{"formula": "α-PbO2", "sg": "Pbcn", "case": "uniaxially strained by +1% along [100]", "xc": "SCAN", "calculated band gap [eV]": 0.00, "measured": "unstrained PbO2 (β, P42/mnm): optical gap 1.7 eV"}
{"formula": "CaBeGe", "sg": "F-43m", "xc": "GW (G₀W₀@r²SCAN)", "calculated band gap [eV]": 1.11}
{"formula": "Ga3Al2P2As3", "sg": "R3m", "xc": "DD-RSH-CAM+SOC", "calculated band gap [eV]": 1.80}
{"formula": "W3N", "sg": "P6322", "xc": "HSEsol", "calculated band gap [eV]": 0.00}
{"formula": "SrBi2S6", "sg": "P-31m", "case": "under uniaxial strain of +2% in the [1-100] direction, other dimensions fixed", "xc": "mBEEF", "calculated band gap [eV]": 0.23}
{"formula": "KRbSnCl6", "sg": "P3m1", "xc": "DD-RSH-CAM", "calculated band gap [eV]": 6.35}
{"formula": "TiSi3C4", "sg": "Pmm2", "case": "+0.5% biaxial strain in the (001) plane", "xc": "DD-r²SCANH", "calculated band gap [eV]": 2.28}
{"formula": "RbF2", "sg": "I4/mmm", "xc": "hybrid DFT (HSE06)", "calculated band gap [eV]": 0.00}
{"formula": "alpha-V2O5", "case": "under biaxial strain of +1% in the (001) plane, other dimensions fixed", "xc": "hybrid DFT (HSE06)", "calculated band gap [eV]": 3.36, "measured": "unstrained V2O5 (Pmmn): band gap 2.2 eV (indirect)"}
{"formula": "MnCo3Ni", "sg": "Cm", "xc": "DFT (PBEsol)", "remark": "doubtful", "calculated band gap [eV]": 0.00}
{"formula": "PtSeTe", "sg": "C2/m", "case": "+0.75% shear strain between [010] and [001]", "xc": "DFT-LDA", "calculated band gap [eV]": 0.00}
{"formula": "SrPtSi3", "sg": "I4mm", "case": "at 5 GPa", "xc": "r²SCAN+rVV10", "calculated band gap [eV]": 0.00}
{"formula": "K2TlAsBr6", "sg": "R3", "case": "at the lattice parameters of K2TlAsCl6", "xc": "DFT (r2SCAN)", "calculated band gap [eV]": 1.34}
{"formula": "TiGaSi", "sg": "Cmcm", "case": "under an applied pressure of 3 GPa", "xc": "hybrid DFT (HSE06)", "calculated band gap [eV]": 0.00}
{"formula": "Mg3CdO4", "sg": "C2/m", "case": "on the lattice of Mg3ZnO4", "xc": "DFT (PBEsol)", "calculated band gap [eV]": 2.83}
{"formula": "KHg2BSe2S2", "sg": "Pmn2_1", "xc": "DFT (PBEsol)", "calculated band gap [eV]": 0.00}
{"formula": "Fr2SnCl4", "sg": "I4/mmm", "case": "at the lattice parameters of Fr2GeCl4", "xc": "MS0", "calculated band gap [eV]": 1.26}
{"formula": "Ca4N2ClI", "sg": "P-6m2", "case": "under uniaxial strain of -3% in the [11-20] direction, other dimensions fixed", "xc": "GW (G₀W₀@r²SCAN)", "calculated band gap [eV]": 3.81}
{"formula": "CdIn2GeO6", "sg": "R-3", "xc": "hybrid DFT (HSE06)", "calculated band gap [eV]": 2.50}
{"formula": "CdI2-type SnSe2", "case": "under uniaxial strain of +2.25% in the [1-100] direction, other dimensions fixed", "xc": "HSE06+D3(BJ)", "calculated band gap [eV]": 1.23, "measured": "unstrained SnSe2 (P-3m1): band gap 1.0 eV"}
{"formula": "Ga2Sb", "sg": "P63/mmc", "case": "+2.4% uniaxial strain along [0001], other dimensions held", "xc": "SCAN", "calculated band gap [eV]": 0.00}
{"formula": "TaPt", "sg": "Cmcm", "case": "-3% biaxial strain in the (010) plane", "xc": "DFT (r2SCAN)", "calculated band gap [eV]": 0.00, "measured": "unstrained TaPt (phase not stated): band gap 0 eV (a metal, no gap)"}
{"formula": "TaSnSe2", "sg": "P-6m2", "xc": "v2-sregTM", "calculated band gap [eV]": 0.00}
{"formula": "ordered Mg0.2Zn0.8Se", "sg": "R3m", "xc": "evGW0@PBEsol", "calculated band gap [eV]": 2.55}
{"formula": "ordered Mg0.625Hg0.375S", "sg": "P3m1", "xc": "EV93", "calculated band gap [eV]": 1.24}
{"formula": "SrAg2Zn2", "sg": "I4/mmm", "xc": "MS-PBEl", "calculated band gap [eV]": 0.00}
{"formula": "Rb2ZrCl2Br4", "sg": "C2/m", "xc": "mTASK", "calculated band gap [eV]": 4.19}
{"formula": "Cd2GeSe4", "sg": "I-42m", "case": "+0.8% biaxial strain in the (001) plane", "xc": "hybrid DFT (HSE06)", "calculated band gap [eV]": 2.29}
{"formula": "TiNb2Mo3", "sg": "Cmmm", "xc": "hybrid DFT (HSE06)", "calculated band gap [eV]": 0.00}
{"formula": "BeCdSi2As4", "sg": "I-4", "case": "-0.75% uniaxial strain along [001]", "xc": "hybrid DFT (HSE06)", "calculated band gap [eV]": 1.81}
{"formula": "Tl2YbCl4", "sg": "I4/mmm", "xc": "rMS-RPBEl", "remark": "4f levels left out", "calculated band gap [eV]": 4.37}
{"formula": "ordered BeS0.5Se0.5", "sg": "P-4m2", "xc": "GW (G₀W₀@HSE06)", "calculated band gap [eV]": 4.16}